Simulation summary

When tetragonal Ta4CuB [P4/mcc, No. 124] is calculated with r2SCAN meta-GGA, the shear elastic modulus is 119 GPa, the elastic modulus is 304 GPa, the Poisson's ratio (μ) is 0.28, the crystal density is 15 g/cm^3, the bulk modulus is 228 GPa and the elastic anisotropy index Aᵁ is 0.14.